With r²SCAN+rVV10, we obtain for the (1 2 0) facet of orthorhombic CdBe<sub>3</sub>Te<sub>4</sub> (Pmn2<sub>1</sub>, No. 31) a surface energy of 0.46 J/m^2.
Calculations on the (0 0 1) facet of orthorhombic Zr<sub>2</sub>TiN (Immm, No. 71) with r²SCAN yield a WF of 3.21 eV.
With r²SCAN, we obtain for UAl3 (P63/mmc) a root-mean-square band velocity at E<sub>F</sub> of 2.56 10⁵ m/s, an a-axis plasma frequency of 2.27 eV, a b-axis plasma energy ħω_p of 2.27 eV and an ω<sub>p</sub> (E ∥ c) of 2.93 eV.
With r²SCAN, we obtain for hexagonal LuZr<sub>2</sub>As<sub>3</sub> (P6<sub>3</sub>/mmc, No. 194) a compression modulus of 110 GPa.
Calculations on the (011) surface of Mg6FeRh3B20 (Pm) with r²SCAN yield a surface energy of 1.84 J/m^2.
Calculations on orthorhombic LaTmSe<sub>3</sub> (Cmcm, No. 63) with HSE06 (remark: 4f levels left out) yield a calculated electronic band gap of 1.13 eV.
With r²SCAN+rVV10, we obtain for tetragonal Ag<sub>2</sub>MgGeSe<sub>4</sub> (I-4, No. 82) a calculated electronic band gap of 0.99 eV.
With the study of adsorption in BEEF-vdW (on RPBE's structures), we obtain for the (0 0 1) facet of Cu2Sb-type manganese aluminum germanide (P4/nmm, No. 129) (slab: large) a standard deviation of the hydrogen adsorption energy over the BEEF-vdW ensemble of 0.12 eV, a standard deviation of the sulfur adsorption energy over the BEEF-vdW ensemble of 0.16 eV and a BEEF-vdW ensemble uncertainty in the adsorption energy difference between H and S of 0.18 eV.